Simulation summary

| compound | symmetry | theory | result |
|---|---|---|---|
| Y$_2$CuIn | P4/mmm | DFT (r2SCAN) | interband imaginary permittivity ε″ at 3 eV 14; interband imaginary permittivity ε″ at 5 eV 7.2 |
| Ta$_2$VSe$_4$S$_2$ | R3m | r2SCAN+rVV10 | shear modulus 27.8 GPa; modulus of elasticity 70.0 GPa; Poisson's ratio 0.26; density 7.02 g cm⁻³; bulk modulus −V(∂P/∂V) 38.6 GPa; A^U 5.2 |
| BaFe2(P2O7)2 | C2/c | r2SCAN+U | bulk modulus B$_0$ 63 GPa |
| KScGeBr$_6$ | P$\bar{3}$1c | r2SCAN+rVV10 | calculated energy gap 3.0 eV |
| CdFeSnO$_4$ | Imma | r2SCAN+U | formation energy from the elements -1.7 eV atom⁻¹ |
| Ca$_2$PtGe$_2$Si | Fmmm | DFT (r2SCAN) | density of states at the Fermi level 0.34 per eV per atom |
| Zn2SiO4-V | Imma | DFT (r2SCAN) | m$_e$* along b 0.33 m_e; a-axis electron effective mass 0.33 m_e; electron effective mass along [001] 0.35 m_e |
| Mg$_4$In$_3$Sn$_2$ | P$\bar{1}$ | DFT (r2SCAN) | density of states at the Fermi level 0.38 per eV per atom |
| Ba2CrO3Cl | P4/nmm | r2SCAN+U | max. atomic-sphere spin moment m$_s$ 2.32 Bohr magnetons |
| Nb$_3$Rh$_3$Pd$_2$ | Immm | DFT (r2SCAN) | bulk modulus B$_0$ 230 GPa |
| Ag$_2$Ga$_4$Al$_3$ | P$\bar{1}$ | DFT (r2SCAN) | density of states at the Fermi level 0.29 per eV per atom |
| BiGaTe | Pm | r2SCAN+rVV10 | C$_{46}$ -3.2 GPa |
| Mg$_7$Al$_{10}$ | R$\bar{3}$m | DFT (r2SCAN) | Al 3p projected DOS at the Fermi level (states/eV per Al atom) 0.32 |
| Ti$_3$CoIr$_2$GaAl$_2$ | Amm2 | DFT (r2SCAN) | C$_{44}$ 80.3 GPa; C$_{55}$ 92.2 GPa; C$_{66}$ 94.2 GPa |
| Sr$_2$LaInO | P4/mmm | r2SCAN+rVV10 | wavelength of the reflectance dip 410 nm; reflectance at the dip 36 % |
| Sr$_2$CoCuSn$_4$ | Amm2 | DFT (r2SCAN) | formation energy from the elements -0.4 eV atom⁻¹ |
| WFe$_4$Ru | F$\bar{4}$3m | DFT (r2SCAN) | reflectance (λ = 450 nm) 57 %; reflectance (λ = 550 nm) 62 %; reflectance (λ = 633 nm) 66 %; reflectance (λ = 650 nm) 65 % |
| La$_2$Cu$_2$In | P4/mbm | DFT (r2SCAN) | colour parameter L* 78; a* (CIELAB colour) -2; yellowness (b*) 5; C* (CIELAB color) 5 |
| CsMnRuCl$_6$ | P312 | hybrid DFT (HSE06) | maximum absolute site-projected moment within Mn spheres 4.48 Bohr magnetons; maximum absolute site-projected moment within Ru spheres 0.75 Bohr magnetons |
| Ti$_3$Ta$_3$Ir$_2$ | R32 | DFT (r2SCAN) | density of states at the Fermi level 0.61 per eV per atom |
| Zr$_2$GaSb | P2$_1$/m | DFT (r2SCAN) | V/N 21 Å^3/atom |
| ZrTiCuAu | P4mm | DFT (r2SCAN) | logarithmic volume derivative of the magnetic moment 20.6; bulk modulus −V(∂P/∂V) 132 GPa |
| GdOAt | P4/nmm | r2SCAN+rVV10 shifted to the HSE06 gap | refractive index at 589 nm (E ⊥ c) 2.38; refractive index for 589 nm light polarised parallel to the c-axis 2.23 |
| Hf7B6CN2 | Cmmm | DFT (r2SCAN) | density of states at the Fermi level 0.26 per eV per atom |